{"formula": "3R-InCuO2(01-12)", "xc": "DFT-r2SCAN", "ionization potential [eV]": 4.91}
{"formula": "UVO11AsSe(001)", "sg": "P-1, no. 2", "xc": "r2SCAN+D4", "ionization potential [eV]": 8.91}
{"formula": "As2S9", "sg": "R32", "case": "(0001) surface", "xc": "r2SCAN+rVV10", "ionization potential [eV]": 6.23}
{"formula": "scheelite-type VYO4(001)", "xc": "DFT-r2SCAN", "ionization potential [eV]": 7.56}
{"formula": "OsIrSbTeS2(001)", "sg": "P2_1, no. 4", "xc": "r2SCAN+rVV10", "ionization potential [eV]": 5.01}
{"formula": "InBiSrBaS5(010)", "sg": "Cmc2_1, no. 36", "xc": "r2SCAN+rVV10", "ionization potential [eV]": 5.89}
{"formula": "BaIr2O6", "sg": "P63/mcm", "case": "(0001) surface", "xc": "DFT-r2SCAN", "ionization potential [eV]": 2.84}
{"formula": "Rb2TiSi3O9", "sg": "P63/m", "case": "(10-10) surface", "xc": "DFT-r2SCAN", "ionization potential [eV]": 6.17}
{"formula": "FeGe16Si6O48P(100)", "sg": "C2, no. 5", "xc": "DFT-r2SCAN", "ionization potential [eV]": 6.45}
{"formula": "BiAlSiO5", "sg": "P21/c", "case": "(010) surface", "xc": "DFT-r2SCAN", "ionization potential [eV]": 7.11}
{"formula": "Cs2ZnSnS4", "sg": "Fddd", "case": "(001) surface", "xc": "r2SCAN+rVV10", "ionization potential [eV]": 5.11}
{"formula": "Ti3Ca4O10(100)", "sg": "P2_1/c, no. 14", "xc": "DFT-r2SCAN", "ionization potential [eV]": 4.58}
{"formula": "ScFrO2(001)", "sg": "P4/nmm, no. 129", "xc": "r2SCAN+rVV10", "ionization potential [eV]": 3.05}
{"formula": "AlLi5Te4(001)", "sg": "P2_1/m, no. 11", "xc": "DFT-r2SCAN", "ionization potential [eV]": 4.88}
{"formula": "SiI2(001)", "sg": "Pnma, no. 62", "xc": "r2SCAN+rVV10", "ionization potential [eV]": 5.26}
{"formula": "ZrSnO3", "sg": "R-3", "case": "(0001) surface", "xc": "DFT-r2SCAN", "ionization potential [eV]": 5.39}
{"formula": "Pa2GeO6(001)", "sg": "P-1, no. 2", "xc": "r2SCAN+rVV10", "ionization potential [eV]": 6.18}
{"formula": "V2TeO7(100)", "sg": "P2_12_12_1, no. 19", "xc": "DFT-r2SCAN", "ionization potential [eV]": 8.12}
{"formula": "SnAl3ScMgNa6O12(10-2)", "sg": "C2, no. 5", "xc": "DFT-r2SCAN", "ionization potential [eV]": 5.10}
{"formula": "BaCO3(10-14)", "sg": "R-3c, no. 167", "xc": "r2SCAN+rVV10", "ionization potential [eV]": 4.85}
{"formula": "zavaritskite (BiOF)", "case": "(001)-oriented surface", "xc": "DFT-r2SCAN", "ionization potential [eV]": 6.98}
{"formula": "HfGd3O5N(110)", "sg": "Cmc2_1, no. 36", "xc": "DFT-r2SCAN", "ionization potential [eV]": 4.15}
{"formula": "galena (PbS)", "case": "(100)-oriented surface", "xc": "r2SCAN+rVV10", "ionization potential [eV]": 4.40, "expt.": "PbS (Fm-3m): ionisation energy = 5 eV (photoemission threshold)"}
{"formula": "AuLaO(001)", "sg": "P4/nmm, no. 129", "xc": "DFT-r2SCAN", "ionization potential [eV]": 5.20}
{"formula": "Hg4Ti6Ta4O25", "sg": "P-1", "case": "(100) surface", "xc": "DFT-r2SCAN", "ionization potential [eV]": 6.41}
{"formula": "Li2O(110)", "sg": "P4_2/mnm, no. 136", "xc": "DFT-r2SCAN", "ionization potential [eV]": 3.32}
{"formula": "ordered AlAs0.5P0.5(112)", "sg": "P-4m2, no. 115", "xc": "DFT-r2SCAN", "ionization potential [eV]": 5.76}
{"formula": "PaLaO4(112)", "sg": "I4_1/amd, no. 141", "xc": "DFT-r2SCAN", "ionization potential [eV]": 6.30}
{"formula": "BiMgO(PO4)", "sg": "P21/c", "case": "(101) surface", "xc": "DFT-r2SCAN", "ionization potential [eV]": 7.17}
{"formula": "Sc3Sr2Ge4(010)", "sg": "Pnma, no. 62", "xc": "DFT-r2SCAN", "ionization potential [eV]": 4.03}
{"formula": "Mg3B2N4(001)", "sg": "C222, no. 21", "xc": "DFT-r2SCAN", "ionization potential [eV]": 3.32}
{"formula": "TiHfSr2O6(21-1)", "sg": "P2_1/c, no. 14", "xc": "DFT-r2SCAN", "ionization potential [eV]": 6.35}